iridium(IV) oxide (space group P4<sub>2</sub>/mnm, tetragonal), solute Si atoms, chemical-potential range limited by precipitation of the pure elements or by vacancies forming spontaneously, without other compounds as competing phases / RPBE on r2SCAN geometries (remark: the same calculation in r2SCAN missed its lab check) / equilibrium activation energy of diffusion by Ir vacancies, from its most stable site (Ir-rich): 5.85 eV / equilibrium activation energy of diffusion by Ir vacancies, from its most stable site (O-rich): 4.02 eV
uncovered Ni(100) surface, etch step CF4(g) → CF3 (on 3 Ni) + F (on 2 Ni) (CF4 breaking its C-F bond), surface unit cell of 0.96 nm² / r2SCAN+rVV10 / zero-point correction to the activation barrier (from the adsorbed state): -0.09 eV / zero-point correction to the transition-state energy (relative to the separated reactants): -0.08 eV / zero-point correction to the adsorption energy before reaction: 0.01 eV / zero-point correction to the reaction energy (from the separated reactants to the product): -0.08 eV
silanol-terminated SiO<sub>2</sub>(101) in the α-cristobalite structure, α<sub>OH</sub> = 4.9 OH/nm² (single silanols only), reaction O-Mg(EtCp)* + O3 → O-Mg(EtCpO3)* (oxidant's insertion; following O-H* + Mg(EtCp)2 → O-Mg(EtCp)* + EtCpH; the grafted Mg is bonded to one O and one OH of the surface), surface cell area 1.63 nm² / r2SCAN+rVV10 / C-O distance at the transition state (a bond that the reaction forms, shorter of two): 1.61 Å / C-O distance at the transition state (a bond that the reaction forms, longer of two): 2.39 Å / lower bound on the transition state's imaginary frequency: 112 cm-1
aniline adsorbed on bare β-Si3N4(10-10), molecular adsorbate, areal density 0.76 nm⁻² / ωB97M-V//r2SCAN+rVV10 (remark: not checked against measurements; at best metastable, as a reacted form is lower in r2SCAN+rVV10; a bond of the surface opens) / adsorption energy (negative if bound): -2.80 eV
ferroelectric orthorhombic hafnium(IV) oxide, Ti-Mg pair (Ti<sub>Hf</sub>–Mg<sub>Hf</sub>), charge -1, spin 1/2, about C1 symmetry, nucleus: O with 1 Mg at 2.08 Å and 2 Hf at 2.24 to 2.25 Å, with the most spin / PBEsol on HSE06 geometries (remark: this charge is never the stable one; the electron may be partly the host's own) / isotropic ¹⁷O hyperfine coupling a: -26.5 MHz / axial ¹⁷O hyperfine coupling b (A∥ = a + 2b): -90.7 MHz / quadrupole coupling eQVzz/h of ¹⁷O: -9.51 MHz / net spin on the atom (in its Voronoi cell): 0.613 electrons
Re (space group P63/mmc), dissolved La / PBEsol on r2SCAN geometries (remark: the same calculation in r2SCAN missed its lab check on differences between solutes; may not be converged with the cell's size; this route is in doubt) / equilibrium activation energy of diffusion by vacancies, from its most stable site: 4.22 eV
bare (111)-oriented platinum surface, ordered monolayer of the sulfonic acid C12H26O3S (R-SO3H → RSO3* + ½ H2, R = dodecyl), molecular coverage 4.28 nm⁻², 2 per periodic cell / BEEF-vdW on rev-vdW-DF2 geometries (remark: this kind of calculation missed its lab check; such changes were mostly too negative; includes a rearrangement of the surface) / change in work function on coating: -2.49 eV
clean (111)-oriented copper surface, one impact of a neutral 25 eV Cl atom, normal incidence, aimed 0.1 Å from the topmost Cu atom, impact parameters 0.10 Å to top-layer Cu and 1.36 Å to Cu lying 2.1 Å below the top, slab temperature 0 K, at maximum force on the projectile / PBEsol on r2SCAN geometries (remark: not checked against measurements; one trajectory, not a mean) / potential energy (relative to the slab at rest and the projectile far away): 15.18 eV